First-principles data

Calculations on tetragonal InRh3Hf2 (P4/mmm) with r2SCAN yield a formation energy per atom of -0.83 eV atom⁻¹.
Calculations on monoclinic Na2In2B2P4O18H2 (P21/c) with r2SCAN yield a formation energy per atom of -2.27 eV atom⁻¹.